{"compound": "a-InZnO (In:Zn = 1:2)", "system": "Zn atom (bonded to 4 O; 2.83 Å from the defect) at interstitial H (charge -1; as a hydroxyl; nearest metals Zn at 2.5 Å, Zn at 2.7 Å, In at 2.8 Å, Zn at 2.8 Å and In at 3.1 Å)", "method": "r2SCAN", "remark": "such values missed their lab check; a learned potential made the glass; it may ionize in a larger cell; metals trap two of the electrons, and in HSE06 such forms are almost never as stable as charge +1; includes a lasting rearrangement of the glass", "quadrupole coupling C_Q of ⁶⁷Zn [MHz]": -24.8, "field-gradient asymmetry η": 0.76}